Simulation summary

transition structure for formation of HfH3(CH3O) and SiH3OCH3 via gas-phase ligand exchange of HfH2(CH3O)2 with SiH4, S = 0 pathway | ωB97X-D3(BJ) | bond-breaking Hf···O distance 2.10 angstrom | order of the breaking hafnium-oxygen bond from Mayer analysis 0.53 | bond-breaking Si···H distance 1.64 angstrom | order of the breaking silicon-hydrogen bond from Mayer analysis 0.58 | length of the forming Hf–H bond 2.01 angstrom | Mayer bond order of the incipient Hf···H bond 0.36
first transition state for cleavage of the Hf–O bond in the HfO2 cluster model Hf(OH)3-OHf(OH)3 by HF2⁻ in aqueous solution, 3 further explicit waters, etchant at 1 mol/L, a path on which the metal first binds the new group; at this point: Hf-F forms and H transfer | B3LYP-D4/C-PCM | Hf–O(leaving group) distance 2.200 angstrom | magnitude of the imaginary wavenumber 64 cm^-1 | length of the forming Hf–F bond 3.070 angstrom | ∠(forming bond, bond to LG) 108 degrees
TS of Hf–O bond cleavage by OH⁻ in water, for the HfF3–OHf(OH)3 cluster model of HfO2, 3 further explicit waters, etchant at 1 mol/L, hydrolysis; at this point: Hf-O breaks | B3LYP-D4/C-PCM | Hf–O(leaving group) distance 3.281 angstrom | magnitude of the imaginary wavenumber 85 cm^-1
reactant complex of the gas-phase reaction Hf(CH3O)(MeCp)2(CH3) + Si(O)(OSiH3)2 → Hf(OSi(OCH3)(OSiH3)2)(MeCp)2(CH3), singlet; second reactant: a molecular model of a silanone, which is an Si=O; surface modeled: silica | ωB97X-D3(BJ) | scissile Hf–O bond distance 2.33 angstrom | Hf-O MBO (bond broken on reaction) 0.28 | r_Hf–O (bond formed during the reaction) 4.10 angstrom | Mayer bond order of the Hf–O bond formed in the reaction 0.00 | r_Si–O (bond formed during the reaction) 1.70 angstrom | Mayer bond order of the Si–O bond formed in the reaction 0.85
Int-2 in the breaking of the hafnium–oxygen bond of Hf(OH)3–OHf(OH)3 (cluster model for HfO2) by aqueous HF2⁻ with NH4⁺, 3 further explicit waters, etchant at 1 mol/L, its parts already together, a path on which the metal first binds the new group; at this point: with the bond whole and a new group other than water on the metal | B3LYP-D4/C-PCM | Hf–O(leaving group) distance 2.187 angstrom